Computed values

Crystal; Case; Functional; Remark; ⁶⁷Zn quadrupolar coupling constant C_Q [MHz]; EFG asymmetry parameter η
low-density non-crystalline InGaZnO4 (mass density 5.53 g/cm³); "Zn atom (neighbours O at 1.92, 1.92, 1.92 and 2.27 Å; nearest metal Ga at 3.09 Å; 2.8 Å from the defect) at interstitial H (charge +1; as a hydroxyl; nearest metals In at 2.6 Å, In at 2.6 Å, Zn at 2.8 Å, Ga at 3.0 Å and Ga at 3.0 Å)"; HSE06 on r²SCAN geometries; "such values missed their lab check; a learned potential made the glass"; 33.1; 0.19